DFT results

formula & space group & case & method & remark & result \\
\hline
B in place of one Mo atom 0.1 Å below the Mo/Si-terminated tetragonal MoSi2(110) surface & - & B relaxes off the site & rev-vdW-DF2 & this method missed its lab check on pure metals; reference state: metastable, as the impurity lies lower away from the site & energy of the impurity at this site relative to the same kind of site 4.6 Å deep (negative means more stable here) -2.83 eV \\
GeSi$_{3}$ & P$\bar{4}$m2 & Ta$_{\mathrm{i}}$, an ordered alloy & r2SCAN & this charge state isn't settled; may be far off, from a poor partition & QTAIM charge of the Ta atom with the defect in the +2 charge state 0.97 e; QTAIM charge of the Ta atom with the defect in the +1 charge state 0.85 e \\